When a Ru atom (bonded to 10 C) of intact adsorbed (2,4-dimethylpentadienyl)(ethylcyclopentadienyl)ruthenium on (0001) face of ruthenium with 25% of its hcp hollows filled by oxygen in a 2×2 superstructure (at a coverage of 0.99/nm²) is calculated with r²SCAN+rVV10, the shortest Ru–C bond length is 2.14 Å, the longest Ru–C bond length is 2.32 Å and the height above the topmost non-hydrogen atom of the adsorbate-free surface is 3.2 Å. When Ca-V co-doped wurtzite AlN with 16.7% Ca and 8.33% V on the cation sites (relaxed lattice parameters and positions (zero stress), one Al36Ca8V4N48 SQS, no configurational averaging) is calculated with HSE (remark: the same calculation in r2SCAN+rVV10 missed its lab check), the ε_∞ perpendicular to c is 4.80 and the electronic dielectric constant along [0001] is 4.92. When an O atom (bonded to 2 In and 1 Ga at 1.80 to 2.11 Å) in low-density a-InGaZnO4 (ρ = 5.24 g/cm³) (no defects, quench #1) is calculated with r²SCAN with semicore states (remark: such values missed their lab check; a learned potential made the glass), the C_Q(¹⁷O) is 5.21 MHz. We ran LAK on hexagonal HgLaPd in P-62m (r2SCAN-optimized geometry) and found that its ballistic conductance per unit area across the (0001) plane is 0.530 ×10¹⁵ S/m², its ballistic conductance per unit area across the (10-10) plane is 0.340 ×10¹⁵ S/m², its ballistic conductance per unit area across the (11-20) plane is 0.342 ×10¹⁵ S/m² and its ballistic conductance per unit area across the (10-11) plane is 0.499 ×10¹⁵ S/m². We ran r²SCAN+rVV10 on the reaction Si-H + HBr → Si-Br + H2 of one molecule with one Si-H bond in Si44N62H26 supercell representing amorphous SiN:H with 20 at% H (at one 1.48 Å bond picked for a low product, with the attacked Si bonded to 1 H and 3 N, and the leaving H to 1 Si, before the molecule comes) (remark: the glass is a bond-switching model) and found that its net atomic charge on the attacked Si (Bader) is 2.96 e and its q_Bader(leaving H) is -0.66 e. When a 3-atom W cluster on monolayer WS2 is calculated with r²SCAN+rVV10 (remark: this method missed its lab check; reactions weren't searched for, so a lower one may exist), the energy of the configuration with broken surface bonds relative to the lowest-energy intact one is -1.49 eV. When the reaction Si-Si + H2O → Si-OH + H-Si of one molecule with one Si-Si bond in amorphous SiOₓ with x = 1.5 (modelled as Si44O66) (at one 2.41 Å bond picked for a low transition state, with the attacked Si bonded to 2 O and 2 Si, and the leaving Si to 4 Si at angles of 97°, 118° and 121° to the bond) is calculated with transition-state theory on r²SCAN+rVV10 (remark: not checked against measurements; the glass is a bond-switching model; no tunnelling or back reaction), the log10 of the pre-exponential factor in s⁻¹ at 900 °C, including the zero-point contribution is 12.7. When an interstitial Pd atom in α-N4Si3 (atoms exchanged with reservoirs of the pure elements) is calculated with HSE (remark: a lower state may be missing; a hybrid suits this metal reservoir poorly; not checked against measurements), the E_form (E_F at midgap) is 2.32 eV, the equilibrium charge state for a mid-gap Fermi level is 0.00 e, the formation energy in the +2 charge state with the Fermi level at the valence band maximum is -0.05 eV, the formation energy in the +1 charge state with the Fermi level at the valence band maximum is 0.23 eV, the formation energy in the 0 charge state with the Fermi level at the valence band maximum is 2.32 eV and the formation energy in the -2 charge state with the Fermi level at the valence band maximum is 12.94 eV. We ran ωB97M-V/SMD//B3LYP-D4 on the first transition state in the aqueous cleavage of the Ga-N bond of Ga(OH)2(H2O)-NHGa(OH)2(H2O) (a cluster model of GaN) by NH2OH (by its O) (3 further explicit waters, etchant at 1 mol/L, a path on which the metal first binds the new group; at this point: Ga-O forms) and found that its Wiberg bond order (WBO) of the gallium–nitrogen bond to the leaving group is 0.51, its IAO charge on the central Ga atom is 1.31 e, its q_IAO(leaving N) is -0.95 e and its WBI of the forming Ga–O bond is 0.13. We ran PBEsol on r²SCAN+rVV10 geometries on Ce in place of Hf at the 180° domain wall on (100) in polar orthorhombic (Pca21) HfO2 (with the tetragonal pattern kept and the polar layers in register, charge 0, defect at (0, 0, 0) of the non-polar parent's cell, one defect per 51 Å² of wall) (remark: not checked against measurements; the fixed cell favours places midway through a step) and found that its defect–domain-wall binding energy (positive = attractive) is 0.097 eV. We ran r²SCAN-D4//PBE0-D3(BJ) on the gas-phase reaction SnCl3(OEt) → SnCl3(OH) + C2H4 (remark: not checked against measurements) and found that its one-step activation enthalpy at 298 K is 221.5 kJ mol⁻¹. We ran ωB97M-V//ωB97X-D3(BJ) on the gas-phase dissociation AlMe2(OH)⁺ → AlMe2⁺ + OH (remark: not checked against measurements) and found that its 0 K dissociation energy is 2.49 eV. We ran r²SCAN+rVV10//rev-vdW-DF2 on the surface reaction Ir(C2H4)F5_ads → IrF5_ads + C2H4_ads at the Al/Ir-terminated (110) surface of IrAl (remark: the same calculation in rev-vdW-DF2 missed its lab check; only an estimate, as no saddle converged) and found that its E_TS − E_IS, with the adsorbed reactant as initial state is 0.44 eV. When [Bi(C2H3N3)(OH)(H2O)4]2+ (solvent: water) (pentagonal pyramidal, singlet, ligand bound by 1 ring N, protonated at ring N; ligand, in any protonation state: 1,2,4-triazole) is calculated with B3LYP-D4/C-PCM with no outer waters, the Bi–N_ring bond distance is 2.520 Å, the Bi–O_OH distance is 2.111 Å, the length of the shortest Bi–OH₂ bond is 2.475 Å and the maximum Bi–O(water) bond length is 2.586 Å. When BaPd in Cmcm (r2SCAN structure, axes a < c < b) is calculated with HSE (remark: this method found a gap on its coarse mesh, which may be false), the ⟨v_F⟩ is 5.69 ×10⁵ m/s. When a surface Ni atom (bonded to 4 Si, and to I of the adsorbate; level with the adsorbate-free surface's top heavy atom; one of 4 alike) beside reacted SiI4 (split into I2Si (on Ni and Si) and 2 × I (on Ni and Si)) on bare Pnma-NiSi(010) (shortest cell edge along b) (at a coverage of 0.89/nm²) is calculated with r²SCAN+rVV10 (remark: the thin slab distorts; the surface is metastable, as it has a lower form; other products may be lower), the shortest Ni–Si bond length is 2.25 Å, the longest Ni–Si bond length is 2.29 Å and the Ni–I bond length to the adsorbate is 2.81 Å.